DFT results

Task: estimate the r²SCAN on r²SCAN+rVV10 geometries result for a surface Si atom (bonded to Cl and Si, and to 2 O of the adsorbate; 1.3 Å below the adsorbate-free surface's top heavy atom; one of 2 alike) beside reacted RuO4 (split into Ru (on Si) and 4 × O (on Si)) on Cl–Si(100)(2×1) with one Si–Cl bond per dimer atom (adsorption density 0.85 nm⁻²) (remark: other products may be lower).
Answer: Q_Bader of Si (ground state) 2.10 e and Q_Bader of Si (final state, incl. core-hole charge) 1.83 e

Q: What does RPBE//r²SCAN+rVV10 give for the reaction Zn* + Cl* + HNMe2(g) → Zn(NMe2)* + HCl(g) at a top Zn atom (originally bonded to 4 Cl) on (100)-oriented δ-ZnCl₂ surface (1.82 nm^2 surface supercell) (remark: not checked against measurements)?
A: The energy of reaction for ligand uptake is 1.01 eV.

Q: What does HISS give for chlorine incorporated in place of oxygen in the amorphous Ga₂O₃ network (at the position of a host O atom formerly bound to Ga (1.86 Å), Ga (1.86 Å) and Ga (1.91 Å)) (remark: a learned potential made the glass; not checked against measurements; one site in one model)?
A: The energy of the oxygen vacancy filling reaction with half a molecule of Cl₂ (defect charge 0 unfilled and +1 filled, Fermi level at the conduction band minimum, negative if favoured) is -0.16 eV and the energy of the oxygen vacancy filling reaction with half a molecule of Cl₂ (defect charge +2 unfilled and +1 filled, Fermi level at the conduction band minimum, negative if favoured) is -3.79 eV.

Task: estimate the HISS result for N on O's site in amorphous In-Ga oxide (In:Ga = 1:2) (at an O site originally bonded to Ga at 1.84 Å, Ga at 1.88 Å, In at 2.17 Å) (remark: a learned potential made the glass; not checked against measurements, and a related check on crystals missed; a single hole may be bound too weakly; one site in one model; includes a lasting rearrangement of the glass).
Answer: (0/+1) donor level below the conduction band 1.08 eV and (0/+1) donor level above the valence band 2.65 eV

Q: What does r2SCAN give for fluorine incorporated in place of oxygen in a low-density amorphous InGaZnO₄ network (mass density 4.75 g/cm³) (Fermi energy at the conduction band edge, ½F₂ and ½O₂ reference states, O site formerly bound to Ga (1.83 Å), Zn (2.00 Å), In (2.06 Å)) (remark: a learned potential made the glass; not checked against measurements; one site in one model)?
A: The formation energy in charge state +1 is -0.44 eV.

Task: estimate the ωB97M-V//PBE0-D3(BJ) result for the gas-phase reaction [Al(iBu)3]2 → 2 Al(iBu)3.
Answer: heat of dissociation at 298 K 72.1 kJ/mol, Gibbs free energy of reaction at 298 K and 1 bar 6 kJ/mol, Gibbs free energy of reaction at 500 K and 1 bar -38 kJ/mol and Gibbs free energy of reaction at 700 K and 1 bar -81 kJ/mol

Task: estimate the CCSD(T)//ωB97X-D3(BJ) result for the fragmentation of an isolated Nb(SH)₂ molecule into Nb(SH)⁻ and SH upon electron attachment (remark: not checked against measurements; a ground state's spin is unsure; spin-contaminated).
Answer: thermodynamic threshold energy at 0 K 2.73 eV

Q: What does a mean-field microkinetic model on optB88-vdW//rev-vdW-DF2 (worse than guessing on published processes) give for thermal atomic layer deposition of Rh on Rh(111) using [RhCl(CO)₂]2 and N₂H₄ (doses: 10 Pa for 2 s then 100 Pa for 10 s, with 5 s purges) (remark: this model missed its lab check; the model has no sink for the precursor's carbon, so any that stays limits growth; self-limited growth)?
A: The net Rh atom uptake per ALD cycle at 200 °C is 1.3 atoms/nm².

Task: estimate the RPBE ΔSCF on r²SCAN+rVV10 geometries result for a surface Ir atom (bonded to 9 Ir, and to O of the adsorbate; level with the adsorbate-free surface's top heavy atom) beside reacted WOCl4 (split into Cl3OW (on Ir) and Cl (on Ir)) on bare Ir(111) (coverage 0.98 per nm²) (remark: its lab check passed, but had no case like this; other products may be lower).
Answer: BE(Ir 4f7/2) relative to the Fermi edge with single-line experimental calibration 60.72 eV and Ir 4f7/2 relative binding energy (substrate line set to zero) -0.09 eV

Task: estimate the rev-vdW-DF2//r²SCAN+rVV10 result for the reaction C5HF6O2* + H2 → Hhfac + H* at a full inhibitor layer of hexafluoroacetylacetone (enol) (bound by Hhfac + OH* → C5HO2F6* + H2O; 0.7 per nm²) on SiOCH model surface of methylated a-SiO₂ (2.8 Si-CH₃/nm², 1.4 OH/nm²) (simulation cell cross-section 1.45 nm²) (remark: r2SCAN+rVV10 missed its lab check on layers' densities and losses; one patch of a glass that a learned potential made; the slab may have a lower form).
Answer: activation barrier relative to the adsorbed state 1.60 eV, transition-state energy relative to the separated reactants 1.55 eV, energy of the adsorbed products relative to the separated reactants 0.29 eV, reaction energy to the fully separated products, referenced to the separated reactants 0.77 eV and desorption energy of the gaseous by-product 0.48 eV

Q: What does PBE0-D3(BJ) give for the gas-phase reaction SiMe2(OMe)2 + NH3 → SiMe2(NH2)(OMe) + MeOH?
A: The size of the imaginary frequency along the reaction coordinate at the transition state is 931 1/cm, the interatomic distance between nitrogen and hydrogen in the transition state, for the bond that breaks is 1.202 Å, the interatomic distance between silicon and oxygen in the transition state, for the bond that breaks is 2.106 Å, the d(O-H) of the forming bond in the transition state is 1.270 Å and the d(Si-N) of the forming bond in the transition state is 1.859 Å.

Q: What does harmonic transition-state theory on r²SCAN+rVV10//rev-vdW-DF2 give for RuO₄(ads) → RuO₃(ads) + O(ads) on Ru(101̄5) at an O precoverage of 8.9 nm⁻² (cell cross-section 1.35 nm^2) (remark: the same calculation in rev-vdW-DF2 missed its lab check on clean surfaces' barriers; the layer rearranges into a higher form than its reference, and a lower one may exist; the barrier may be too high, as the path starts above the reactants' lowest state; the search may have missed a lower arrangement of the layer; the saddle is mainly another motion than the bond's breaking; may be too fast, as any rise to the separated fragments isn't counted)?
A: The log10 of the rate constant of the forward reaction in s⁻¹ at 200 °C is 5.2, the log10 of the rate constant of the forward reaction in s⁻¹ at 300 °C is 6.6 and the log10 of the rate constant of the forward reaction in s⁻¹ at 400 °C is 7.6.

Task: estimate the BEEF-vdW on rescaled rev-vdW-DF2 geometries result for Ag in place of one Al atom 4.0 Å below the Al-terminated Al3Ti(110) surface (remark: the same calculation in rev-vdW-DF2 missed its lab check on pure metals).
Answer: substitution energy of Ag for Al relative to bulk Ag and bulk Al 1.58 eV

Task: estimate the r2SCAN result for (Y, Nb) co-doped monoclinic ZrO₂ (P21/c) with 6.25% Y and 6.25% Nb on the cation sites (0% biaxial strain relative to the polar phase's (001) plane, lowest-energy orientation for this phase, one Zr₂₈Y₂Nb₂O₆₄ SQS cell) (remark: not checked against measurements).
Answer: average clamped static dielectric constant 21.1, static permittivity normal to the film at fixed strain, with its long axis along the film's normal and its twofold axis in the film's plane 17.2, ⟨ε_∞⟩ 4.92, smallest principal component of the clamped static dielectric tensor 16.9, second-largest principal static permittivity at constant strain 23.1 and greatest principal value of the static relative permittivity tensor at zero strain change 23.4

Q: What does transition-state theory on HSE06-D3(BJ)//r²SCAN+rVV10 give for the reaction O-H* + Hf(NMe2)4 → O-Hf(NMe2)3* + HNMe2 (Hf(NMe2)4 = tetrakis(dimethylamido)hafnium) at a full inhibitor layer of acetylacetone (enol) (bound by Hacac + OH* → C5H7O2* + H2O; 2.0 per nm²), less one molecule per cell, on amorphous TiO₂ with 4.1 OH per 100 Å² of surface (10 Pa gas pressure, 1.46 nm² cell) (remark: not checked against measurements; one patch of a glass that a learned potential made; with estimated vibrations)?
A: The Arrhenius E_a of the reaction from the adsorbed state at 250 °C is 0.58 eV, the log k (base 10, k in s⁻¹) for the surface reaction from the adsorbed state at 250 °C is 7.5, the decadic logarithm of the reverse reaction rate constant, k in s⁻¹, at 250 °C is 1.6 and the log10 of the fraction of impinging molecules that react at 250 °C is -0.1.

Q: What does rev-vdW-DF2 give for C₂H₅* → C₂H₄* + H* on the Si-terminated CoSi₂(111) surface (remark: the barrier may be too low, as DFT didn't follow the whole path)?
A: The C-H separation at the saddle point for the dissociating bond is 1.63 Å, the ν_imag of the transition state (magnitude, slab frozen) is 745 1/cm, the q_Bader(ads) at the TS is -0.82 e and the zero-point energy correction to the forward activation energy is -0.14 eV.

Q: What does LAK on r²SCAN geometries give for an In atom (bonded to 6 O; 3.16 Å from the defect) at an O vacancy holding one H (charge +1; as H on metal; the missing O was bonded to 2 In and 1 Ga; nearest metals Ga at 1.6 Å, In at 2.2 Å, In at 2.6 Å, In at 3.2 Å and In at 3.6 Å) in In-Ga-Zn oxide (amorphous, 3:1:1 metal atomic ratio) (remark: such values missed their lab check, which had only other elements; a learned potential made the glass)?
A: The C_Q (e²qQ/h) of ¹¹⁵In is 150 MHz.

Task: estimate the r²SCAN+rVV10 result for the reaction NH3(g) → NH2* + H* (dissociative adsorption; NH2 goes to the Ga atom and H to the N atom) at two bonded surface atoms (bare Ga and bare N) on bare GaN(101̄0) slab with one Sc replacing the nearest like top-layer atom that is not bonded to the active site (periodic surface cell, 1.32 nm²) (remark: the adsorbed state is at another site).
Answer: zero-point vibrational contribution to the activation energy out of the adsorbed precursor state -0.15 eV and change in the pre-reaction adsorption energy on including ZPE 0.11 eV

Task: estimate the HSE06 result for nitrogen substituting for oxygen in amorphous indium gallium oxide with In:Ga = 2:1 (averaged across sites) (remark: a learned potential made the glass; not checked against measurements, and a related check on crystals missed; the RPA puts such levels lower in energy).
Answer: (-1/+1) transition level below the conduction band 0.53 eV

Task: estimate the r²SCAN-D4/SMD//B3LYP-D4 result for Si–O bond cleavage in Si(OH)F₂-OSiH₃ (a cluster model of SiO₂) by aqueous F⁻ in the presence of NH₄⁺ (3 additional explicit water molecules, 1 M preassociated etchant, associative pathway) (remark: this method missed its lab check).
Answer: Gibbs free energy change for forming the third intermediate (adduct) from the isolated reactants at 25 °C 26.3 kJ/mol and Gibbs free energy of the product complex relative to the separated reactants at 25 °C -9.8 kJ/mol

Task: estimate the HSE06-D3//r²SCAN+rVV10 result for MeSO3H adsorbed on amorphous Si3N4 with 4.3 NH2 and 4.3 NH per nm² (molecularly adsorbed at 0.86 per nm²) (remark: not checked against measurements; one small patch, and a learned potential made the glass; the surface is metastable, as it has a lower form; at best metastable, as a reacted form is lower in r2SCAN+rVV10).
Answer: adsorption energy, negative when adsorption is favourable -0.74 eV

Q: What does PBEsol on r²SCAN+rVV10 geometries give for an unsupported (1̄01) nanosheet comprising 8 cationic layers of m-ZrO₂ (P21/c) (each surface carrying 2 added H₂O per 35 Å²) (remark: the same calculation in r2SCAN+rVV10 missed its lab check)?
A: The surface energy γ (mean of both faces, relative to the crystal and free H2O at 0 K) is 0.07 J/m2 and the ΔE_ads per H₂O vs. the bare slab (exothermic if negative) is -1.404 eV.

Task: estimate the optB88-vdW//rev-vdW-DF2 result for B2 ScAl (Pm-3m).
Answer: formation enthalpy -0.48 eV/atom

Task: estimate the HSE06 result for a Si dangling bond (backed by two Ge and one O) with added OH near the interface of HfO2/SiO2 on Si0.75Ge0.25(001) strained to Si (interface 4: lower (001) face of Si₀.₇₅Ge₀.₂₅ abutting SiO₂, 0.4 Å into Si₀.₇₅Ge₀.₂₅) (remark: one site in one model; shallow levels aren't counted; a lower structure may be missing).
Answer: equilibrium defect charge state across the full band gap of Si₀.₇₅Ge₀.₂₅ 0.00 e

Task: estimate the HSE06 result for oxygen vacancy near the a-Al₂O₃/a-InGa₃Zn₂O₈ interface (4.0 Å deep in the a-Al₂O₃ layer measured from interface 2, bonded to 3 Al) (remark: one site in one model; the defect moves or rebonds away from this site).
Answer: net spin magnetic moment in charge state +2 0.00 μ_B and shortest distance between Al atoms on opposite sides of the vacancy, charge state +2 3.03 Å

Q: What does a collision-limit estimate on PBE0-D3(BJ) give for the gas-phase reaction TaCl4(OH) → TaCl3(OH) + Cl (remark: not checked against measurements)?
A: The upper-limit estimate of log10(k_∞ / s⁻¹) at T = 200 °C is -23.5, the upper-limit estimate of log10(k_∞ / s⁻¹) at T = 300 °C is -16.3 and the upper-limit estimate of log10(k_∞ / s⁻¹) at T = 400 °C is -11.3.

Q: What does PBEsol ΔSCF on r²SCAN geometries give for interstitial N in C (Fd-3m) (charge -1, atom: C with 1 N at 1.27 Å and 2 C at 1.40 Å, 1.3 Å from the defect) (remark: such values missed their lab check)?
A: The C 1s XPS chemical shift relative to the defect-free host is -5.14 eV.

Task: estimate the harmonic transition-state theory on optB88-vdW//rev-vdW-DF2 result for the reaction CH3OH* → CH3O* + H* on Ni-terminated δ-Ni2Si(100) (axes b < a < c) (remark: the same calculation in rev-vdW-DF2 missed its lab check on barriers).
Answer: log10 of the rate constant of the forward reaction in s⁻¹ at 200 °C 4.7, log10 of the rate constant of the forward reaction in s⁻¹ at 300 °C 6.0, log10 of the rate constant of the forward reaction in s⁻¹ at 400 °C 7.0, log10(k_rev/s⁻¹) at 300 °C, per site at unit coverages 3.2 and log₁₀ of the surface reaction probability per collision from the gas phase at 300 °C -3.0

Q: What does r²SCAN+rVV10 give for the reaction O-H* + AlEt3 → O-AlEt2* + C2H6 (first ligand exchange) on monoclinic HfO₂(1̄11) with hydroxyl coverages of 2.3 OH/nm² (terminal) and 2.3 OH/nm² (bridging) (periodic surface cell, 1.31 nm²) (remark: not checked against measurements)?
A: The adsorption energy before reaction, E(adsorbed) − E(separated) is -2.15 eV and the reaction energy from separated reactants to separated products, best site found is -3.66 eV.

Task: estimate the r²SCAN + Boltzmann transport with a constant mean free path result for AlB₂ (P6/mmm, No. 191) (r2SCAN-relaxed structure) (remark: this method missed its lab check).
Answer: initial slope dρ_H/dB of the ordinary Hall resistivity for B ∥ a at 295 K (negative if electron-like) -1.92 ×10⁻¹⁰ m³/C, low-field ordinary R_H (295 K, H ∥ c) -0.018 ×10⁻¹⁰ m³/C and direction-averaged ordinary low-field Hall coefficient R_H at 295 K (negative for electrons) -1.28 ×10⁻¹⁰ m³/C

Q: What does DLPNO-CCSD(T)/CBS//B3LYP-D4 plus ωB97M-V/SMD solvation give for neutral Si–N hydrolysis of Si(OH)₂F-NHSiH₃ (Si3N4 cluster model) in water (3 additional explicit water molecules, pure water, associative mechanism) (remark: this method missed its lab check)?
A: The G_rel of the 4th TS (Si–N bond-breaking step, 25 °C, separated reactants as reference) is 14.1 kJ/mol and the Gibbs free energy of the product complex relative to the separated reactants at 25 °C is -17.7 kJ/mol.

Task: estimate the RPBE//r²SCAN+rVV10 result for the etch step (*Ge)(*GeH)(*Si)Si(OH) + H2O(g) → (*Ge)(*Si)Si(OH)2 + *GeH2 (H2O breaking the Si-Ge dimer bond) on (100)-oriented Si₀.₅Ge₀.₅ with every surface dimer passivated as Si–OH and Ge–H, on alternate sides of the dimer row (reactant geometry at Si: r(Si–O) = 1.66, r(Si–Si) = 2.36, r(Si–Ge) = 2.40 and 2.46 Å, scissile bond 2.46 Å, A_cell = 1.22 nm²) (remark: r2SCAN+rVV10 missed its lab check on barriers; one random arrangement of the alloy).
Answer: E_a (from the adsorbed state) 1.51 eV, transition-state energy relative to the separated reactants 1.26 eV and reverse activation energy 1.59 eV